Simulation summary

1. monoclinic ordered FeSi$_{0.75}$Ge$_{1.25}$ (No. 5): AM05 theoretical bandgap 0.0 eV
2. trigonal Na$_{2}$CdSTe (No. 156), aluminum on the cadmium site, 1 out of 9: DFT-PBEsol ΔE$_{sub}$ 0.7 eV